Compound & Symmetry & Method & Directionally averaged resistivity–mean free path product [10⁻¹⁶ Ω m²] & ρ$_{0λ}$ within the basal plane [10⁻¹⁶ Ω m²] & (ρλ)_c [10⁻¹⁶ Ω m²] & ν$_H$ & Longitudinal sound velocity v$_l$ (polycrystalline) [km s⁻¹] & v$_t$ (polycrystal) [km s⁻¹] \\
\hline
tetragonal TiAgGa$_2$ & I$\bar{4}$m2 & r2SCAN meta-GGA & 10.20 & 12.34 & 7.575 & 0.321 & 4.737 & 2.431 \\
hexagonal TiNbN$_2$ & P$\bar{6}$m2 & DFT (PBEsol) & 12.18 & 9.986 & 21.74 & 0.244 & 8.932 & 5.199 \\
HfNbSi2 & R-3m & r2SCAN meta-GGA & 13.66 & 12.60 & 16.44 & 0.306 & 5.378 & 2.844 \\
trigonal RhAgCu$_2$ & P3m1 & DFT (PBEsol) & 7.681 & 6.500 & 12.07 & 0.345 & 4.955 & 2.408 \\